DFT results

Calculations on Zn5Hg2MgTe8 (P3m1) with r2SCAN (remark: without LO-TO splitting) yield an ω_max(Γ) of 284 cm⁻¹.

With PBEsol, we obtain for Sb2SO6 (C2/c) (remark: without LO-TO splitting) an ω_max(Γ) of 1128 cm⁻¹.

With r2SCAN, we obtain for In2Rh4NbTa3 (Amm2) (+0.8% (010) biaxial strain) (remark: without LO-TO splitting) an ω_max(Γ) of 241 cm⁻¹.

With PBEsol, we obtain for Cs4AuHCl2 (P2/m) (remark: without LO-TO splitting) an ω_max(Γ) of 417 cm⁻¹.

With HSE06, we obtain for L12 AgPt3 (Pm-3m) (+2% strain along [110], no Poisson relaxation) (remark: without LO-TO splitting) an ω_max(Γ) of 197 cm⁻¹.

Calculations on Zn5Hg3S5Se3 (P3m1) (+1.2% (0001) biaxial strain) with Stillinger-Weber (force field) (remark: without LO-TO splitting) yield an ω_max(Γ) of 445 cm⁻¹.

Calculations on K2TeBr4I2 (I4/m) with PET-MAD-S 1.6 (machine-learned potential) (remark: without LO-TO splitting) yield an ω_max(Γ) of 184 cm⁻¹.

Calculations on Sb4O2S2TeSe (Cm) with r2SCAN+D3(BJ) (remark: without LO-TO splitting) yield an ω_max(Γ) of 594 cm⁻¹.

With r2SCAN, we obtain for HgAuAgSiSeTe3 (P1) (remark: without LO-TO splitting) an ω_max(Γ) of 403 cm⁻¹.

Calculations on Nb2Ni3Co (R-3m) (at 2.5 GPa) with HSE06 (remark: without LO-TO splitting) yield an ω_max(Γ) of 406 cm⁻¹.

Calculations on stannite Cu2ZnGeS4 (I-42m) with CHGNet 0.3.0 (machine-learned potential) (remark: without LO-TO splitting) yield an ω_max(Γ) of 267 cm⁻¹.

With PET-OMat-S (machine-learned potential), we obtain for PdPt2Sb2 (R-3m) (-2% uniaxial strain along [1-100]) (remark: without LO-TO splitting) an ω_max(Γ) of 170 cm⁻¹.

Calculations on SnNbZr (I4/mmm) with HSE06 (remark: without LO-TO splitting) yield an ω_max(Γ) of 242 cm⁻¹.

With HSE06, we obtain for PtMgLiSb (F-43m) (remark: without LO-TO splitting) an ω_max(Γ) of 323 cm⁻¹.

Calculations on SnFeMn2 (F-43m) with PET-OMat-S (machine-learned potential) (remark: without LO-TO splitting) yield an ω_max(Γ) of 251 cm⁻¹.

Calculations on TiMo2Si3 (Amm2) (under uniaxial strain of -0.75% in the [010] direction) with PBEsol (remark: without LO-TO splitting) yield an ω_max(Γ) of 396 cm⁻¹.

Calculations on calcium trisulfide (CaS3) (Aea2) (-0.75% (001) biaxial strain) with GAM (remark: without LO-TO splitting) yield an ω_max(Γ) of 541 cm⁻¹.

With PBEsol, we obtain for nickel carbide (Ni3C) (R-3c) (+1.2% (0001) biaxial strain) (remark: without LO-TO splitting) an ω_max(Γ) of 700 cm⁻¹.

With HISS, we obtain for Cu4AuZr (F-43m) (remark: without LO-TO splitting) an ω_max(Γ) of 323 cm⁻¹.

With r2SCAN, we obtain for VPt3Zn2 (P4/mmm) (remark: without LO-TO splitting) an ω_max(Γ) of 278 cm⁻¹.

Calculations on VCsTe3 (C222_1) with r2SCAN (remark: without LO-TO splitting) yield an ω_max(Γ) of 302 cm⁻¹.

With PET-MAD-S 1.6 (machine-learned potential), we obtain for In3AlS2Se4 (Cm) (remark: without LO-TO splitting) an ω_max(Γ) of 476 cm⁻¹.

Calculations on Al2InP2As (I-4m2) with MACE-MPA-0 (machine-learned potential) (remark: without LO-TO splitting) yield an ω_max(Γ) of 407 cm⁻¹.

Calculations on Ca4PI5 (C2/m) with r2SCAN (remark: without LO-TO splitting) yield an ω_max(Γ) of 268 cm⁻¹.